monoclinic BiSb3Se4Te2 in Cm, 2D sheet, 2 layers | HSE03 | theoretical lowest direct bandgap: 1.060 eV
Ag3Al in C2/m, (100) surface, 10.0 Å film | DFT-PBEsol | E_surf: 1.22 J/m^2
Zn4Si4Bi6SbP in P1 | DFT (LDA) (remark: doubtful: it includes the strain energy of another functional's geometry) | Zn2Si2Bi3Sb–Zn2Si2Bi3P mixing energy (C2 endmembers as reference): 8.038 meV per atom
monoclinic La2PtGa in P21/m | DFT (r2SCAN) | ΔEf: -0.93 eV/atom
trigonal HfZr2TiN4 in P3m1, (11-20) facet, 7.7 Å film | hybrid DFT (HSE06) | theoretical E_gap: 0.00 eV
Ag4Al7 in C2/m, (001) surface, 6.6 Å film | EAM (force field) | E_surf: 1.13 J/m^2
Mn3FeNi12 in Cmmm, neutral Mn vacancy (site 1 of 2), 32-atom cell, from the pure elements | DFT (r2SCAN) | E_form: 2.92 eV
orthorhombic RbK3Na2Li2Te4 in Fmm2 | WC | electron effective mass m*: 0.23 m0
tetragonal SrLaRh2N2 in P-4m2, neutral v_{N} defect, 24-atom cell, from the pure elements | r²SCAN+D3(BJ)-ATM+SOC (remark: doubtful) | E_form: 3.16 eV
calcite-type titanium borate, Zr_{Ti} defect, 1 in 8 | OFR2 | average DOS within approximately ±0.4 eV of the Fermi level: 0.378 states/eV per atom | spin polarization near EF: 96.31 % | total spin moment ms of the cell: 8 μB | maximum local spin moment: 1.070 μB
trigonal In2Bi2Te5 in P-3m1, Pb_{In} defect, 1 in 8 | r²SCAN+rVV10 (remark: doubtful) | average DOS within approximately ±0.4 eV of the Fermi level: 0.330 states/eV per atom
monoclinic Li2MgRuO4 in P2/m, neutral Li_{Ru} defect, 32-atom cell, from the pure elements | hybrid DFT (HSE06) (remark: doubtful: it includes the strain energy of another functional's geometry) | E_form: 0.33 eV
orthorhombic strontium scandate in Cmcm, Bi_{Sc} defect, 1 in 12 | DFT-PBEsol | energy of substitution: 6.60 eV
InNbO3 in R-3, sheet, 1 layer | HSE12 | IP: 6.31 eV
cubic Nb6MoRu in Pm-3 | DFT (r2SCAN) | average DOS within approximately ±0.4 eV of the Fermi level: 0.945 states/eV per atom
monoclinic SrCaPb2Te4 in P2/m, neutral Pb_{i} defect, 32-atom cell, from the pure elements | DFT-PBEsol | E_form: 2.32 eV